| Crystal | Symmetry | System | Functional | Remark | Result |
|---|---|---|---|---|---|
| orthorhombic GeS | - | Ge_S center | r2SCAN+rVV10 with HSE06 band edges | further charges may be stable | zero phonon line (electron capture at charge 0) 0.96 eV; relaxation energy (electron capture at charge 0) 0.26 eV; mean phonon energy (electron capture at charge 0) 20 meV; lower bound on the Huang Rhys factor (electron capture at charge 0) 13.3; classical barrier to nonradiative capture (electron capture at charge 0) 0.46 eV; emission peak if radiative (electron capture at charge 0) 0.70 eV |
| bixbyite Sc2O3 | - | H_O center | DD-RSH-CAM | - | zero phonon line (hole capture at charge 0) 6.09 eV; relaxation energy (hole capture at charge 0) 1.06 eV; mean phonon energy (hole capture at charge 0) 72 meV; lower bound on the Huang Rhys factor (hole capture at charge 0) 14.7; classical barrier to nonradiative capture (hole capture at charge 0) 5.95 eV; emission peak if radiative (hole capture at charge 0) 5.03 eV |
| wurtzite GaN | P63mc | Ru on Ga's site | HSE06 | further charges may be stable | zero phonon line (hole capture at charge 0) 2.48 eV; relaxation energy (hole capture at charge 0) 0.61 eV; mean phonon energy (hole capture at charge 0) 74 meV; lower bound on the Huang Rhys factor (hole capture at charge 0) 8.3; classical barrier to nonradiative capture (hole capture at charge 0) 1.42 eV; emission peak if radiative (hole capture at charge 0) 1.87 eV |
| gamma-Ca2SiO4 | Pnma, #62 | Si_i center | r2SCAN with HSE06 band edges | further charges may be stable | zero phonon line (hole capture at charge +3) 3.15 eV; relaxation energy (hole capture at charge +3) 2.86 eV; mean phonon energy (hole capture at charge +3) 60 meV; lower bound on the Huang Rhys factor (hole capture at charge +3) 47.8; classical barrier to nonradiative capture (hole capture at charge +3) 0.01 eV |
| 3C-SiC | - | Zn_Si center | HSE06 | - | zero phonon line (hole capture at charge -2) 1.38 eV; relaxation energy (hole capture at charge -2) 0.30 eV; mean phonon energy (hole capture at charge -2) 65 meV; lower bound on the Huang Rhys factor (hole capture at charge -2) 4.7; classical barrier to nonradiative capture (hole capture at charge -2) 0.95 eV; emission peak if radiative (hole capture at charge -2) 1.07 eV |
| SrSc2F8 | C2/m, #12 | Hf_Sc center | r2SCAN with HSE06 band edges | further charges may be stable; Its formation energy is below zero at every Fermi level, so either the crystal takes up this defect in bulk, or a competing phase that would limit it isn't listed | zero phonon line (hole capture at charge 0) 6.48 eV; relaxation energy (hole capture at charge 0) 1.44 eV; mean phonon energy (hole capture at charge 0) 55 meV; lower bound on the Huang Rhys factor (hole capture at charge 0) 26.2; classical barrier to nonradiative capture (hole capture at charge 0) 4.42 eV; emission peak if radiative (hole capture at charge 0) 5.05 eV |
| sinoite (Si2ON2) | - | W_Si center | HSE06 | - | zero phonon line (electron capture at charge +1) 3.68 eV; relaxation energy (electron capture at charge +1) 0.92 eV; mean phonon energy (electron capture at charge +1) 110 meV; lower bound on the Huang Rhys factor (electron capture at charge +1) 8.3; classical barrier to nonradiative capture (electron capture at charge +1) 2.08 eV; emission peak if radiative (electron capture at charge +1) 2.76 eV |
| AgBiF4 | P4/mmm, #123 | S_F center | r2SCAN with HSE06 band edges | - | zero phonon line (electron capture at charge 0) 1.95 eV; relaxation energy (electron capture at charge 0) 1.07 eV; mean phonon energy (electron capture at charge 0) 34 meV; lower bound on the Huang Rhys factor (electron capture at charge 0) 31.2; classical barrier to nonradiative capture (electron capture at charge 0) 0.18 eV; emission peak if radiative (electron capture at charge 0) 0.89 eV |
| ZnTa2O6 | P42/mnm, #136 | V_O center, Wyckoff position 4f (0.31, 0.31, 0) | r2SCAN with HSE06 band edges | further charges may be stable | zero phonon line (hole capture at charge 0) 2.95 eV; relaxation energy (hole capture at charge 0) 1.52 eV; mean phonon energy (hole capture at charge 0) 39 meV; lower bound on the Huang Rhys factor (hole capture at charge 0) 39.1; classical barrier to nonradiative capture (hole capture at charge 0) 0.34 eV; emission peak if radiative (hole capture at charge 0) 1.43 eV |
| HP2-SiS2 | P21/c, #14 | Al_Si center, Wyckoff position 4e at (0.37, 0.13, 0.0) | r2SCAN with HSE06 band edges | further charges may be stable | zero phonon line (electron capture at charge 0) 2.76 eV; relaxation energy (electron capture at charge 0) 0.41 eV; mean phonon energy (electron capture at charge 0) 50 meV; lower bound on the Huang Rhys factor (electron capture at charge 0) 8.2; classical barrier to nonradiative capture (electron capture at charge 0) 3.31 eV; emission peak if radiative (electron capture at charge 0) 2.34 eV |
| MgCd3Te4 | I-42m, #121 | V_Cd center, Wyckoff position 4d (0, 0.5, 0.25) | r2SCAN+rVV10 with HSE06 band edges | further charges may be stable | zero phonon line (electron capture at charge -1) 1.08 eV; relaxation energy (electron capture at charge -1) 0.37 eV; mean phonon energy (electron capture at charge -1) 15 meV; lower bound on the Huang Rhys factor (electron capture at charge -1) 25.1; classical barrier to nonradiative capture (electron capture at charge -1) 0.34 eV; emission peak if radiative (electron capture at charge -1) 0.71 eV |
| Cs(NH3)NH2 | Pnma, #62 | P_N center, multiplicity 4, Wyckoff letter c, fractional position 0.14, 0.25, 0.38 | r2SCAN with HSE06 band edges | - | zero phonon line (electron capture at charge +1) 2.99 eV; relaxation energy (electron capture at charge +1) 1.44 eV; mean phonon energy (electron capture at charge +1) 51 meV; classical barrier to nonradiative capture (electron capture at charge +1) 0.41 eV; emission peak if radiative (electron capture at charge +1) 1.55 eV; emission width at 300 K (electron capture at charge +1) 0.74 eV |
| Au3ScO6 | P-1, #2 | N_O center, 2i site at (0.32, 0.65, 0.67) | r2SCAN with HSE06 band edges | - | zero phonon line (hole capture at charge -1) 2.05 eV; relaxation energy (hole capture at charge -1) 0.74 eV; mean phonon energy (hole capture at charge -1) 38 meV; lower bound on the Huang Rhys factor (hole capture at charge -1) 19.3; classical barrier to nonradiative capture (hole capture at charge -1) 0.57 eV; emission peak if radiative (hole capture at charge -1) 1.30 eV |
| K3Ge(OH)S3·H2O | P-1, #2 | Al_Ge center | r2SCAN with HSE06 band edges | further charges may be stable | zero phonon line (electron capture at charge 0) 2.52 eV; relaxation energy (electron capture at charge 0) 1.12 eV; mean phonon energy (electron capture at charge 0) 63 meV; lower bound on the Huang Rhys factor (electron capture at charge 0) 17.7; classical barrier to nonradiative capture (electron capture at charge 0) 0.44 eV; emission peak if radiative (electron capture at charge 0) 1.40 eV |
| alpha-AgGaO2 | - | Ga_Ag center | HSE06 | further charges may be stable | zero phonon line (hole capture at charge 0) 1.02 eV; relaxation energy (hole capture at charge 0) 0.53 eV; mean phonon energy (hole capture at charge 0) 47 meV; lower bound on the Huang Rhys factor (hole capture at charge 0) 11.3; classical barrier to nonradiative capture (hole capture at charge 0) 0.11 eV; emission peak if radiative (hole capture at charge 0) 0.48 eV |
| Cu2Al2Te3S | C2, #5 | F_S center | r2SCAN+rVV10 with HSE06 band edges | - | zero phonon line (electron capture at charge 0) 1.03 eV; relaxation energy (electron capture at charge 0) 0.91 eV |